{"compound": "Ru₃TiBa₄O₁₂", "space_group": "R3̄m", "system": "external pressure of 2.5 GPa", "method": "r²SCAN", "largest local spin magnetic moment μ_spin [Bohr magnetons]": 1.126}
{"compound": "Mg2MnSe3", "space_group": "Imm2", "system": "spins parallel", "method": "LDA", "largest local spin magnetic moment μ_spin [Bohr magnetons]": 4.098}